Q: What does DFT-HSE06 give for Ga<sub>5</sub>AlCu<sub>4</sub>Sc<sub>2</sub> in Cmmm (remark: doubtful: the cell and its end members may not have kept one structure)?
A: The energy of mixing from ScCu2Al3 and ScCu2Ga3 in the P6/mmm structure is -7.437 meV/atom.